crystal	space group	case	theory	result
tetragonal Ca$_{3}$N$_{4}$U	I4/mmm, #139	-	TASK	theoretical excess of the least direct gap over the band gap in TASK 0.05 eV
TaZn3	Pm-3m	(110) surface	GGA-PBEsol	work function 4.26 eV
luzonite-type Ga$_{3}$InP$_{4}$ (110) surface	-	-	r²SCAN+rVV10	surface energy 0.97 J/m2
Zr2CoCuGe2	P3m1	-	r²SCAN+rVV10	magnetic moment 0.00 μB/atom